Simulation summary

1. GaHgISeTe (#8): r²SCAN+rVV10 V/N 31.7 Å³/atom
2. HfO4Sn (#29): r²SCAN+rVV10 V/N 12.0 Å³/atom
3. Mg3BiAs2P (P3m1), no spin: r²SCAN+rVV10 V/N 22.1 Å³/atom
4. Br2CdCl3 (#2): r²SCAN+rVV10 V/N 27.5 Å³/atom